Formula; Case; Functional; Remark; Result
free-standing (100) slab of monoclinic (P21/c) HfO2 with 6 cation layers; with 2 HCl taken up on each face per 27 Å² cell; HSE06 on r²SCAN+rVV10 geometries; "not checked against measurements; sensitive to the arrangement of H; the k-mesh can miss a band edge"; "E_vac − E_VBM averaged over both surfaces 8.54 eV; electron affinity averaged over both surfaces 3.58 eV; calculated VBM–CBM gap (counting any surface states) 5.0 eV"
free-standing (111) slab of monoclinic (P21/c) Hf0.5Zr0.5O2 with 2 cation layers; Hf and Zr in alternate planes, bare; HSE06 on r²SCAN+rVV10 geometries; "not checked against measurements; the k-mesh can miss a band edge"; "E_vac − E_VBM averaged over both surfaces 7.82 eV; electron affinity averaged over both surfaces 2.31 eV; calculated VBM–CBM gap (counting any surface states) 5.5 eV"
free-standing (011) slab of monoclinic (P21/c) ZrO2 with 8 cation layers; with 3 × (O replaced by NH) on each face per 38 Å² cell; one-shot HSE06 on r²SCAN+rVV10 orbitals and geometries; "this method missed its lab check; sensitive to the arrangement of H; the k-mesh can miss a band edge"; ionisation energy I from bulk Ev (mean of top and bottom faces) 6.39 eV